DFT results

ordered NbWS0.5Se3.5 (No. 6), antimony dopant on a selenium site (SbSe) (site 7 of 7), 14.3% Sb
functional: r2SCAN+D3(BJ)
lattice constant a: 5.764 Å
lattice constant b: 3.294 Å
lattice constant c: 13.47 Å
mean distance from the doped site to its 3 nearest neighbours: 2.934 Å
change in volume per atom: 1.738 %

ordered Ba0.75Sr0.25 (No. 225)
functional: r²SCAN
bulk modulus: 9 GPa

CoTiO3(0001) (No. 148), 9.2 Å film
functional: WC
net moment: 0.60 μB/atom

NbReSi (No. 189), germanium dopant on a silicon site (GeSi) (6-fold site), 11.1% Ge
functional: r²SCAN
density of states within about 0.4 eV of the Fermi level: 0.449 states/eV per atom

Na3AsS4 (No. 114)
functional: PBEsol
volume: 21.4 Å³/atom

ordered Nb0.5Ta0.5 (No. 65)
functional: PBEsol
density of states within about 0.2 eV of the Fermi level: 1.382 states/eV per atom
mean Fermi velocity: 5.438 10⁵ m/s

NbWS3Se (P3m1)
functional: PBE
density of states within about 0.4 eV of the Fermi level: 0.384 states/eV per atom

YNbO4(100) (No. 4), 5.2 Å film
functional: PBE
surface energy: 0.79 J/m2

ordered In0.2Ga0.8P0.2Sb0.8(010) (No. 8), 4.3 Å film
functional: PBEsol
ionization energy: 4.95 eV

MoAsF (R3m), sheet, 1 layer
functional: PBE+D3(BJ)
remark: doubtful
ionization energy: 5.72 eV

ZrTa4C5 (No. 166), manganese dopant on a zirconium site (MnZr), 1 in 4
functional: SevenNet-l3i5 (machine-learned potential)
substitution energy: 3.38 eV

Al4AsSb3 (P-43m)
functional: PBE
remark: doubtful: it includes the strain energy of another functional's geometry
energy of formation: -0.23 eV/atom

Nb2WCN2(11-20) (No. 156), 5.9 Å film
functional: PBE
mean distance to the nearest neighbour: 2.100 Å
distance between the film's outermost nuclei: 4.338 Å
shortest distance between two atoms: 2.014 Å

PtPd2Ni3Si3 (Amm2), (010) surface, 21.3 Å film
functional: PET-OMAD-S (machine-learned potential)
surface energy: 1.95 J/m2

alpha-quartz SiO2 (P3121), (0001) surface, 5.5 Å film
functional: PBE
remark: doubtful: it includes the strain energy of another functional's geometry
surface energy: 2.21 J/m2
experiment: SiO2 (quartz, P3121): mean surface energy = 0.78 J/m² (powder)

K, (111) film, about 12 Å thick
functional: r2SCAN+D3(BJ)
remark: doubtful
density of states within about 0.2 eV of the Fermi level: 0.831 states/eV per atom

Ga3AlN4 (Amm2), neutral Al vacancy, 32-atom cell, from the pure elements
functional: MACE-MPA-0 (machine-learned potential)
defect formation energy: 8.57 eV

MnTe (P63/mmc), (11-20) surface, 8.1 Å film
functional: PBEsol
density of states within about 0.4 eV of the Fermi level: 1.026 states/eV per atom
spin polarisation near the Fermi level: -30.32 %
largest spin moment on one atom: 2.995 μB

InS (No. 194), sheet, 4 layers
functional: PBE+D3(BJ)
calculated band gap: 1.05 eV
experiment: bulk InS (β, orthorhombic, Pnnm): band gap = 2.07 eV (indirect)

SnGe2 (No. 156), neutral germanium-on-tin antisite (GeSn) (site 2 of 2), 24-atom cell, Ge-rich
functional: PET-OMat-S (machine-learned potential)
defect formation energy: 0.12 eV

Ir2B3 (C2/m), (100) surface, 20.9 Å film
functional: r²SCAN
work function: 5.39 eV

ordered W0.5Mo0.5Se0.5Te1.5 (No. 156), neutral vacant selenium site (VSe), 24-atom cell
functional: PBE0
remark: doubtful: the run may have ended in a false, metastable or unconverged electronic or spin state
calculated gap between filled and empty levels: 0.000 eV
net spin moment of the cell: 0.500 μB
largest spin moment on one atom: 0.195 μB

GaAlO3(11-20) (No. 161), 9.8 Å film
functional: HSE06@PBE
electron affinity: 4.43 eV

B-Ta2O5 (C2/c), N substituting for O (site 1 of 3), 5% N
functional: HSE06@PBE
calculated widest gap near the Fermi level: 2.197 eV
calculated gap between filled and empty levels: 1.521 eV
net spin moment of the cell: 1 μB
largest spin moment on one atom: 0.254 μB
experiment: undoped Ta2O5 (phase not stated): band gap = 3.9 eV